monoclinic zirconium(IV) oxide, substitutional titanium impurity at the zirconium site complexed with a substitutional lanthanum impurity at the zirconium site (TiZr–LaZr), charge -2, spin 1/2, about C1 symmetry, nucleus: Zr with 7 O at 2.06 to 2.23 Å, 3.27 Å from the atom with the most spin; r2SCAN on HSE06 geometries (remark: hardly checked against measurements for such a metal; the isotropic part lacks core polarization; in a test radical the isotropic part was over 25% off the all-electron value); ⁹¹Zr dipolar hyperfine term T (A∥ = a<sub>iso</sub> + 2T) -0.28 MHz
ordered Hf<sub>0.5</sub>Zr<sub>0.5</sub>O<sub>2</sub> (space group Pc), substitutional tungsten impurity at the hafnium site complexed with a substitutional carbon impurity at the oxygen site (WHf–CO), polar orthorhombic phase, Hf and Zr in alternate (001) planes, charge +1, spin 1/2, on the O site with 2 Hf and 1 Zr at a mean 2.11 Å, about C1 symmetry, nucleus: Zr with 6 O at 2.03 to 2.26 Å and 1 C at 2.36 Å, 2.36 Å from the atom with the most spin; PBEsol on HSE06 geometries (remark: hardly checked against measurements for such a metal; this charge is never the stable one; the isotropic part lacks core polarization); ⁹¹Zr dipolar hyperfine term T (A∥ = a<sub>iso</sub> + 2T) -0.61 MHz
ZrSiO<sub>4</sub> (zirconium(IV) silicate) (space group I4<sub>1</sub>/amd), oxygen-site vacancy complexed with a substitutional lanthanum impurity at the zirconium site (VO–LaZr), charge 0, spin 1/2, about Cs symmetry, nucleus: Zr with 8 O at 2.10 to 2.28 Å, 3.64 Å from the atom with the most spin; DD-PBE0 on HSE06 geometries (remark: this charge is never the stable one; the isotropic part lacks core polarization); ⁹¹Zr dipolar hyperfine term T (A∥ = a<sub>iso</sub> + 2T) -2.32 MHz